Simulation summary

r2SCAN+U run on Li2Cr2PaO7 in Cm finished: mean Bader atomic volume of lithium = 3.0 Å^3, mean Bader atomic volume of chromium = 7.2 Å^3, mean Bader atomic volume of protactinium = 16.1 Å^3, mean Bader atomic volume of oxygen = 13.5 Å^3
r2SCAN+U+rVV10 run on tetragonal In4CrCl6 in P4/mnc, No. 128 finished: mean Bader atomic volume of indium = 27.5 Å^3, mean Bader atomic volume of chromium = 11.2 Å^3, mean Bader atomic volume of chlorine = 29.1 Å^3
r2SCAN meta-GGA run on monoclinic YAg3Al in P21/m, No. 11 finished: mean Bader atomic volume of yttrium = 16.3 Å^3, mean Bader atomic volume of silver = 22.9 Å^3, mean Bader atomic volume of aluminum = 12.8 Å^3
r2SCAN meta-GGA run on trigonal SrInGaF6 in P312, No. 149 finished: mean Bader atomic volume of strontium = 18.0 Å^3, mean Bader atomic volume of indium = 31.4 Å^3, mean Bader atomic volume of gallium = 6.5 Å^3, mean Bader atomic volume of fluorine = 17.1 Å^3
r2SCAN+U+rVV10 run on monoclinic K3VCl6 in P21/c, No. 14 finished: mean Bader atomic volume of potassium = 21.0 Å^3, mean Bader atomic volume of vanadium = 9.3 Å^3, mean Bader atomic volume of chlorine = 33.4 Å^3
r2SCAN meta-GGA run on orthorhombic cesium nitridotrioxoosmate(VIII) in Pnma, No. 62 finished: mean Bader atomic volume of cesium = 35.0 Å^3, mean Bader atomic volume of osmium = 13.3 Å^3, mean Bader atomic volume of oxygen = 18.5 Å^3, mean Bader atomic volume of nitrogen = 19.9 Å^3
r2SCAN meta-GGA run on tetragonal La2ScPt3Sn4 in P-4m2, No. 115 finished: mean Bader atomic volume of lanthanum = 23.3 Å^3, mean Bader atomic volume of scandium = 12.3 Å^3, mean Bader atomic volume of platinum = 27.5 Å^3, mean Bader atomic volume of tin = 23.5 Å^3
r2SCAN meta-GGA run on tetragonal MgZr2Cu in P4mm, No. 99 finished: mean Bader atomic volume of magnesium = 8.8 Å^3, mean Bader atomic volume of zirconium = 23.2 Å^3, mean Bader atomic volume of copper = 24.5 Å^3
r2SCAN meta-GGA run on monoclinic nickel diiodate in P21, No. 4 finished: mean Bader atomic volume of nickel = 8.8 Å^3, mean Bader atomic volume of iodine = 16.3 Å^3, mean Bader atomic volume of oxygen = 14.9 Å^3
r2SCAN meta-GGA run on tetragonal ScPd5S in P4/mmm, No. 123 finished: mean Bader atomic volume of scandium = 9.8 Å^3, mean Bader atomic volume of palladium = 17.1 Å^3, mean Bader atomic volume of sulfur = 14.4 Å^3
r2SCAN+U run on orthorhombic Fe2PtO6 in Pnnm, No. 58 finished: mean Bader atomic volume of iron = 7.3 Å^3, mean Bader atomic volume of platinum = 11.8 Å^3, mean Bader atomic volume of oxygen = 11.8 Å^3
r2SCAN+rVV10 run on C10H22Cl2CuN2O8S2 in P-1 finished: mean Bader atomic volume of chlorine = 5.5 Å^3